molybdenum diselenide (MoSe2), atomically thin sheet, bilayer, one layer rotated by 180°, Se directly above Se
functional: DFT (r2SCAN)
ionization potential: 5.51 eV

CdI2, sheet, two layers, parallel, I over Cd
functional: PBE+D3(BJ)
ionization potential: 6.26 eV

GaSe, sheet, two layers, turned 180°, Se over Se
functional: DFT (LDA)
ionization potential: 5.81 eV

tungsten ditelluride (WTe2), atomically thin sheet, bilayer, 180° twist, Te on top of W
functional: DFT-PBEsol
ionization potential: 4.65 eV

SnS2, sheet, two layers, turned 180°, S over S
functional: PBEsol+D3(BJ)
ionization potential: 7.06 eV

InGaTe2, sheet, two layers, parallel, Te over a hollow
functional: PBEsol+D3(BJ)
remark: doubtful
ionization potential: 4.69 eV

WSTe, atomically thin sheet, 2L, parallel, top-layer S over bottom-layer W
functional: PBE+D3(BJ)
remark: doubtful
ionization potential: 3.21 eV

tungsten diselenide (WSe2), atomically thin sheet, 2L, θ = 180°, Se-over-hollow registry
functional: DFT (r2SCAN)
ionization potential: 5.26 eV